Simulation summary

| Compound | Space group | experiment | Functional | Remark | Enthalpy of formation [eV per atom] |
|---|---|---|---|---|---|
| MoNb2Zr3N6 | P3m1 | - | r2SCAN+SOC | - | -1.36 |
| Sn3MoS6Se2 | C2/m | - | r²SCAN | - | -0.44 |
| Au5Sn | R32 | formation enthalpy -34.8 kJ/mol (ζ′, hcp) | mBEEF | doubtful: it includes the strain energy of another functional's geometry | -0.05 |
| Au3Ta | P4/mmm | - | PET-OMat-S (machine-learned potential) | - | -0.10 |
| Ti4S7Te | R3m | - | optB88-vdW | doubtful: it includes the strain energy of another functional's geometry | -1.40 |
| Ga3CdLi2Sc6 | Immm | - | GGA-PBEsol | - | -0.41 |
| Ti2ZrSnS8 | Cm | - | HSE06+D3(BJ) | - | -1.34 |
| AlRb2H5 | P4/mmm | - | DFT-LDA | - | -0.36 |
| NiFeCo2Zr2 | C2/m | - | SevenNet-0 (machine-learned potential) | - | -0.35 |
| MnCaSiCO6 | R3 | - | WC | doubtful: it includes the strain energy of another functional's geometry | -2.04 |
| In2MgCl4 | C2/m | - | r²SCAN | - | -1.48 |
| Ti2CdC | R3m | - | PET-OMat-S (machine-learned potential) | - | -0.57 |
| D019 Ir3Mo | - | - | BEEF-vdW | - | -0.33 |
| PbCdSe2 | P3m1 | - | rVV10 | - | -0.47 |
| Ta2TiSi6 | C222 | - | GGA-PBEsol | - | -0.63 |
| Zr2RhP | Amm2 | - | HSE | - | -1.23 |
| FrLuO2 | P63/mmc | - | HSE | - | -2.56 |
| Ag3AuNi2 | P4/mmm | - | OFR2 | - | 0.19 |
| YLa3TeSe3At4 | Cm | - | optB86b-vdW | doubtful: it includes the strain energy of another functional's geometry | -1.67 |
| Hg3STe2 | Cc | - | DFT-LDA | - | -0.18 |
| Co2Mo | Fd-3m | - | SevenNet-0 (machine-learned potential) | - | -0.07 |
| AlTi5 | Cmmm | - | r2SCAN+D3(BJ)-ATM | - | -0.17 |
| CsAsTe2 | R3m | - | GGA-PBEsol | - | -0.40 |
| ZnTlAlSeTe3 | P1 | - | GGA-PBEsol | - | -0.33 |